## Cu [Fm-3m, no. 225], (111) cleavage through a layer of interstitial H, H areal density 2.01 nm⁻², i.e. 1 per 9 in-plane primitive cells, uncharged cell, interlayer spacing 2.06 Å at the cut
RPBE on rescaled r2SCAN geometries results
remark: not checked against measurements
change in the work of rigid separation from the pure host value, per hydrogen atom: -0.52 eV
maximum traction under rigid separation (estimated at the r2SCAN peak-traction opening): 16.7 GPa
relative change in peak traction compared with the pure crystal, estimated at the r2SCAN peak opening: -3.6 %